DFT results

Task: estimate the PET-OMat-S (machine-learned potential) result for Li2YScS4 [P2/m].
Answer: volume 19 Å³ per atom

Task: estimate the HSEsol result for TiNb2Mo3 [Cmmm].
Answer: volume 16 Å³ per atom